{"formula": "gas-phase reaction MoO2F → MoOF + O", "xc": "RPBE//PBE0-D3(BJ)", "remark": "not checked against measurements", "298 K enthalpy of reaction [kJ/mol]": 640.7}
{"formula": "Ag5/Ti(0001)", "case": "best structure from the search, no reaction with the substrate", "xc": "r2SCAN+rVV10", "remark": "this method missed its lab check; a larger cell may hold a lower, longer shape; the slab's magnetism may be an artefact", "energy required to detach a single atom from the cluster onto the bare surface as an isolated adatom [eV]": 0.38}
{"formula": "α-cristobalite SiO₂(101) surface with 4.9 single silanol groups per nm²", "case": "band of the O-H stretch of OH bonded to Hf (the highest in wavenumber of 3 such; one mode per cell) at the reacting site before the step Hf-O-H* + SiH3(NiPr2) → Hf-O-SiH3* + HNiPr2 (earlier: HfCl4 binds at O-H and loses Cl as HCl, then H2O replaces the grafted group's Cl with OH, releasing HCl (three times)), cell area 1.6 nm²", "xc": "PBEsol", "remark": "not checked against measurements", "infrared band strength per cell for out-of-plane polarisation [km/mol]": 110}
{"formula": "gas-phase reaction [MoH5]2 → 2 MoH5", "xc": "a collision-limit estimate on r2SCAN-D4//PBE0-D3(BJ)", "remark": "not checked against measurements", "log10 of an upper bound on the high-pressure rate constant in s⁻¹ at 200 °C": -15.4, "log10 of an upper bound on the high-pressure rate constant in s⁻¹ at 300 °C": -9.4, "log10 of an upper bound on the high-pressure rate constant in s⁻¹ at 400 °C": -5.1}
{"formula": "CuAu-ordered GaAlAs2", "sg": "P-4m2", "case": "Zr on Al's site, an ordered alloy", "xc": "HSE06", "nearest-neighbour distance dNN of Zr (neighbour: As), charge +1 [angstrom]": 2.57, "Zr off-site displacement, q = +1 [angstrom]": 0.03}
{"formula": "interstitial O in amorphous InGaZnO4 of low density (5.24 g/cm³)", "case": "at a site where it rests at charge 0 as a peroxide ion, with O bonded to Ga at 1.99 Å, In at 2.21 Å, and O bonded to Zn at 2.07 Å, In at 2.25 Å, Zn at 2.29 Å", "xc": "r²SCAN", "remark": "a learned potential made the glass; not checked against measurements, and a related check on crystals missed; the RPA puts such levels lower in energy; one site in one model; includes a lasting rearrangement of the glass", "Ec − ε(-2/0) [eV]": 0.96}
{"formula": "a free-standing (101) film of 4 cation layers cut from polar orthorhombic (Pca21) Hf0.5Zr0.5O2", "case": "polar axis c, Hf and Zr in alternate planes, 1×2 cell, with 1 × (O²⁻ added on the positive face and O²⁻ taken off on the negative face) per 74 Å² cell", "xc": "one-shot HSE06 on r2SCAN+rVV10 orbitals and geometries", "remark": "this method missed its lab check; it may have no barrier to the lower form; only metastable; the k-mesh can miss a band edge", "E_vac − E_VBM(bulk) at the positive polar surface [eV]": 7.47, "ionization energy (IE) from the bulk VBM at the face with negative polarization charge [eV]": 7.30}
{"formula": "Hf-doped SrTiO₃ perovskite (1 Hf replacing Ti per 4 f.u.)", "case": "single-domain (001) thin film, +2% in-plane biaxial strain, P1 structure, pseudocubic notation with a ≤ b, 0 K, strain held fixed", "xc": "r2SCAN+rVV10 with PBEsol's Born charges and ε∞", "remark": "this method missed its lab check; for one orientation of the dopants; the cell is polar, so this may be a frozen ferroelectric's response; omits the quantum motion that keeps real SrTiO3 non-polar", "lowest eigenvalue of ε(0)": 47.6, "second-largest principal static dielectric constant": 65.2, "static dielectric constant κ along the highest-permittivity principal axis": 100}
{"formula": "hydroxylated β-Ga2O3(010), with 5.8 terminal OH and 5.8 bridging OH per nm², after adsorbing 1.5 HF per nm²", "case": "1.37 nm² cell", "xc": "r2SCAN+rVV10", "q_H from Bader charge analysis, averaged over added H with 1 O in the first coordination shell [e]": 0.64, "mean H-O bond length for added H bonded to 1 O [angstrom]": 0.979}
{"formula": "0.25 ML O(hcp)/Ru(0001)-(2×2)", "case": "surface Ru atom (bonded to H, O and 9 Ru; 1.1 Å below the adsorbate-free surface's top heavy atom; one of 6 alike) beside reacted trisilylamine (split into H4NSi3 (on O and Ru) and 5 × H (on Ru)), surface coverage 0.99 nm⁻²", "xc": "RPBE ΔSCF on r2SCAN+rVV10 geometries", "remark": "its lab check passed, but had no case like this; other products may be lower", "Ru 3d5/2 core-level binding energy (CLBE, Fermi-level reference, aligned to one measured peak) [eV]": 280.04, "Ru 3d5/2 chemical shift referenced to the substrate's own Ru 3d5/2 line [eV]": 0.05}
{"formula": "polar Pca2₁ phase of HfO₂ with 3.12 cat.% Gd and F on 1.56% of anion sites", "case": "zero stress, single Hf₃₁GdO₆₃F SQS cell, homogeneous polarization switching with polar and spacer layers interchanged", "xc": "r2SCAN+rVV10", "remark": "not checked against measurements", "reaction energy of polarization switching, E_final − E_initial, without dopant rearrangement [meV per formula unit]": 15.5, "spontaneous polarisation along c, taken as half the switched charge [μC cm⁻²]": 52.7}
{"formula": "amorphous In-Ga-Zn oxide (In:Ga:Zn = 4:2:3)", "case": "O atom (neighbours In at 2.14 Å (which has 4 O), In at 2.17 Å (6 O), In at 2.37 Å (6 O), In at 2.38 Å (7 O); 2.74 Å from the defect) at an O vacancy holding one H (charge +1; as H on metal; the missing O was bonded to 2 In and 2 Zn; nearest metals Zn at 1.8 Å, Zn at 1.9 Å, In at 2.0 Å, In at 2.6 Å and In at 3.7 Å)", "xc": "r2SCAN ΔSCF", "remark": "not checked against measurements; a learned potential made the glass; without the cell's charged background, about 0.2 eV higher per unit of positive charge", "O 1s XPS binding energy shift vs. the mean over O atoms in the defect-free film [eV]": -0.18}
{"formula": "clean InP(001) with the (2×4) mixed-dimer reconstruction", "case": "reaction Si2H6(g) → SiH3* + SiH3* (dissociative adsorption; SiH3 goes to the P atom and SiH3 to the In atom) at the two atoms of one dimer (bare In and bare P), 2.77 nm² surface cell", "xc": "transition-state theory on r2SCAN+rVV10", "remark": "this method missed its lab check on barriers", "log10 r (r in s⁻¹ per free site), from the gas phase at 1 Torr and 400 °C": -3.0, "log10 r (r in s⁻¹ per free site), from the gas phase at 1 Torr and 550 °C": -2.0, "log10 r (r in s⁻¹ per free site), from the gas phase at 1 Torr and 700 °C": -1.4, "base-10 logarithm of the rate constant (s⁻¹) at 400 °C, with the adsorbed state as the initial state": 5.3, "base-10 logarithm of the rate constant (s⁻¹) at 550 °C, with the adsorbed state as the initial state": 6.5, "base-10 logarithm of the rate constant (s⁻¹) at 700 °C, with the adsorbed state as the initial state": 7.4}
{"formula": "Ge(GeH₃)₂(OH)-H oxidation at the Ge-H bond (Ge cluster model, oxidant: HO₂⁻, solvent: water)", "case": "single-step oxidation in 1 M etchant, 3 extra water molecules treated explicitly", "xc": "PBE0-D3(BJ)/SMD//B3LYP-D4", "remark": "this method missed its lab check; B3LYP-D4 and ωB97M-V disagree, so the saddle may be misplaced; ωB97M-V's barriers for Ge and SiGe are far above those from measured etch rates", "ΔG‡ at 25 °C (maximum rise in G from the reactants or any prior minimum) [kJ/mol]": 99.6, "log10 k (Eyring, per bond, k in s⁻¹, 25 °C, 1 M etchant)": -4.7}
{"formula": "monoclinic (P21/c) ZrO2 with Be on 6.25% of the cation sites and compensating vacancies on 3.12% of the O sites", "case": "stress-free, one quasi-random Zr30Be2O62 cell", "xc": "r²SCAN", "remark": "not checked against measurements", "⟨ε∞⟩": 4.66}
{"formula": "rearranged SbHBr₂⁺ → SbBr₂ + H⁺ (gas phase)", "xc": "ωB97M-V//ωB97X-D3(BJ)", "remark": "not checked against measurements", "dissociation energy at 0 K [eV]": 7.00}